Simulation summary

compound & space group & functional & size of the Seebeck coefficient with 10¹⁸ holes per cm³, by that model [μV/K] & holes' density-of-states mass on HSE06's bands [mₑ] \\
\hline
CuAl$_{5}$S$_{8}$ & F$\bar{4}$3m, No. 216 & PBEsol, with HSE06's band energies & 670 & 6.88 \\